According to G0W0@r2SCAN + r2SCAN relaxation energies, an Ir-for-Y substitution in Y<sub>3</sub>Al<sub>5</sub>O<sub>12</sub> garnet (remark: spin-orbit coupling matters here, and is left out; less sure for a partly filled d or f shell; an unsure finite-size correction; the carriers may be the host's own; a charge may not be stable; the host's gap may be too narrow; not converged with the cell's size; not checked against measurements) has a (+3/+2) level relative to the valence band maximum of 0.63 eV.
At the PBEsol ΔSCF on r2SCAN geometries level, Ag on Hf's site in HfZrO4 in Pc (polar orthorhombic phase, Hf and Zr in alternate (001) planes, charge -1, atom: Ag with 6 O at 2.02 to 2.58 Å, part of the defect) (remark: such values missed their lab check, which had only other elements; less sure, as charge may have moved towards the hole) shows a ΔE<sub>B</sub>(Ag 3d) relative to Ag_Hf (q = -3) of 2.92 eV.
According to HSE06 hybrid DFT, a Ge vacancy near the interface of SiO2 on Ge(001) (3.4 Å into the Ge from interface 1, at a site bonded to 4 Ge) (remark: one site in one model; this method missed its lab check) has a Fermi contact coupling of 73Ge at the atom carrying the most spin, charge state -3 of -145.6 MHz.
At the optB88-vdW//rev-vdW-DF2 level, the reaction of Ni(CO)<sub>4</sub> gas with 4 H<sub>2</sub>O<sub>2</sub> gas to form solid nickel, 4 CO<sub>2</sub>(g) and 4 H<sub>2</sub>O(g) (remark: this method missed its lab check, putting depositions too far uphill) shows an electronic reaction energy ΔE<sub>r</sub> of -13.86 eV, a Gibbs reaction energy at 200 °C, all gases at 1 bar each of -15.41 eV, a Gibbs reaction energy at 300 °C, all gases at 1 bar each of -15.73 eV and a Gibbs reaction energy at 400 °C, all gases at 1 bar each of -16.03 eV.
At the r2SCAN molecular dynamics level, a recoiling Al atom in AlN in P63mc (wurtzite structure, bonded to 4 N, 192-atom cell at 0 K, kicked about 3° off [10-10], 59° from pointing at a bonded neighbour, on a line that passes 0.5 Å from the N atom 3.6 Å ahead, one trajectory after a recoil of 97.2 eV) shows a displacement of the primary knock-on atom from its lattice site at 3.42 fs of 0.89 Å, a displacement of the primary knock-on atom from its lattice site at 4.72 fs of 1.22 Å, a displacement of the primary knock-on atom from its lattice site at 7.4 fs of 1.88 Å, a displacement of the primary knock-on atom from its lattice site at 10.73 fs of 2.61 Å, a displacement of the primary knock-on atom from its lattice site at 16.26 fs of 3.34 Å and a displacement of the primary knock-on atom from its lattice site at 24.11 fs of 4.16 Å.
According to r2SCAN meta-GGA, hexagonal titanium aluminum carbide Ti<sub>2</sub>AlC in #194 (MAX phase, tensile loading along [10-10] under uniaxial-stress conditions) has a frequency of the softest non-translational phonon mode in a small supercell under 10% tensile strain (negative values denote imaginary modes) of 2.77 THz and a frequency of the softest non-translational phonon mode in a small supercell under 12.5% tensile strain (negative values denote imaginary modes) of 2.16 THz.
At the PBEsol on rescaled r2SCAN geometries level, a substrate-free layer, 1.41 nm thick, parallel to the (112) plane of tetragonal Al-Hf compound Al<sub>3</sub>Hf in #139 (D0_22, 6 atomic layers thick, T = 300 K, transport along [11-1]) (remark: not checked against measurements) shows a ballistic conductance per unit width of 6.71 G₀/nm, an area-normalized ballistic conductance of 0.369 ×10¹⁵ S/m², a ballistic conductance per unit area normalised by its bulk value of 0.761 and a conductivity ratio σ/σ<sub>bulk</sub> assuming equal, constant relaxation times of 0.440.
At the detailed balance with unit sticking on r2SCAN+rVV10//rev-vdW-DF2 level, CH<sub>3</sub>NCCH<sub>2</sub> on Al-terminated Ni<sub>2</sub>Al<sub>3</sub>(10-11) (remark: the same calculation in rev-vdW-DF2 missed its lab check on binding energies) shows a base-10 logarithm of the desorption rate constant in s⁻¹ at 200 °C of -16.5, a base-10 logarithm of the desorption rate constant in s⁻¹ at 300 °C of -10.3 and a base-10 logarithm of the desorption rate constant in s⁻¹ at 400 °C of -6.0.
According to DD-r2SCAN + one-dimensional multiphonon theory with HSE06 coupling, a Ni-for-La substitution in A-type La<sub>2</sub>O<sub>3</sub> (total magnetization (μB): 5 for q = +2, 4 for q = +1) (remark: the same atoms are lower as another defect; the spin is unsure; one vibration describes it poorly; the host also self-traps holes; from an extrapolated curve; such values missed their lab check badly, and real capture can be far faster) has a direct NMP hole capture cross section, 300 K, charge state +1 of 2.8e-16 cm².
According to r2SCAN with half a core hole, an O atom (neighbours Zn at 1.89 Å (which has 4 O), Zn at 1.95 Å (4 O), In at 2.09 Å (5 O), Zn at 2.10 Å (5 O)) in amorphous In-Zn oxide (In:Zn = 1:3) (defect-free, quenched sample 7, 1 eV broadening, energy scale calibrated to ZnO's measured peak) (remark: such values missed their lab check; a learned potential made the glass) has an O K-edge absorption onset at a cross section of 0.25 Mb of 531.28 eV, a centroid energy of the O K-edge absorption spectrum between 528 and 548 eV of 539.14 eV, an O K-edge NEXAFS peak position (1st of 4) of 534.9 eV, a hν at the 2nd of 4 O K-edge absorption maxima of 537.2 eV, an energy of the 3rd of 4 absorption maxima at the oxygen K edge of 541.5 eV and an O K-edge XANES peak energy (peak 4 of 4) of 546.5 eV.
At the r2SCAN-D4/SMD//B3LYP-D4 with 12 explicit outer waters level, the aqueous equilibrium [Al(C10H13N2O8)(H2O)] ⇌ [Al(C10H12N2O8)]⁻ + H2O + H⁺ (ligand, in any protonation state: ethylenediaminetetraacetate) (remark: the same calculation in ωB97M-V/SMD missed its lab check; the method's mean absolute error on like measurements is 2.6 log units) shows a pK_a at 25 °C of 1.9.
At the DD-PBE0 on HSE06 geometries level, a B-for-C substitution paired with a missing C atom in 3C-SiC (3C polytype, charge 0, spin 1/2, about Cs symmetry, nucleus: Si with 3 C at 1.87 to 1.92 Å, with the most spin) (remark: the isotropic part lacks core polarization) shows a ²⁹Si isotropic hyperfine coupling constant of -155 MHz and an axial spin-dipolar term b of the ²⁹Si A-tensor (A∥ = a<sub>iso</sub> + 2b) of -20.2 MHz.
At the G0W0@ωB97X-D3(BJ)//ωB97X-D3(BJ) level, gaseous Ta(NtBu)(NEtMe)2 (name: (tert-butylimido)bis(ethylmethylamido)tantalum) (remark: not checked against measurements) shows a binding energy of occupied level 25 counted down from the HOMO, degenerate levels counted once of 21.8 eV, a binding energy of occupied level 26 counted down from the HOMO, degenerate levels counted once of 22.0 eV, a binding energy of occupied level 27 counted down from the HOMO, degenerate levels counted once of 23.9 eV, a binding energy of occupied level 28 counted down from the HOMO, degenerate levels counted once of 25.9 eV and a binding energy of occupied level 29 counted down from the HOMO, degenerate levels counted once of 27.3 eV.
At the HSE06 hybrid DFT level, an As-for-N substitution paired with a missing N atom in gallium nitride GaN (total magnetization (μB): 1 for q = +2, 0 for q = +1) (remark: one charge is never the lowest (negative U); such values missed their lab check) shows an emission FWHM at 0 K for electron capture in charge state +2 of 0.40 eV.
At the r2SCAN meta-GGA level, Au at the Σ13 (510)[001] symmetric tilt grain boundary in bcc Mo (areal solute density 1/0.76 nm⁻²) (remark: not checked against measurements) shows an energy change on moving the solute from a substitutional site in bulk Mo to its most stable site on either fracture surface of -2.68 eV.
At the harmonic transition-state theory on r2SCAN+rVV10//rev-vdW-DF2 level, the elementary step W(CH<sub>3</sub>)<sub>2</sub>(CH)* + * → W(CH<sub>3</sub>)(CH)* + CH<sub>3</sub>* on W(110) (remark: the same calculation in rev-vdW-DF2 missed its lab check on barriers; an earlier saddle may be higher) shows a decadic logarithm of the forward rate coefficient in s⁻¹ at 200 °C of 6.7, a decadic logarithm of the forward rate coefficient in s⁻¹ at 300 °C of 7.8, a decadic logarithm of the forward rate coefficient in s⁻¹ at 400 °C of 8.5 and a log10(k<sub>rev</sub>/s⁻¹) at 300 °C, per site at unit coverages of 4.8.